ordered HgSi0.25Ge0.75S (space group Cm)
functional: PET-OMAD-S (machine-learned potential)
shear modulus (Hill average): 12.14 GPa
Young's modulus (Hill average): 31.32 GPa
highest zone-centre vibration of the computed cell: 342.8 cm⁻¹
energy of mixing from HgGeS and HgSiS in the Pmn21 structure: -0.844 meV/atom
Poisson's ratio (Hill average): 0.290
longitudinal speed of sound in a polycrystal: 2.350 km/s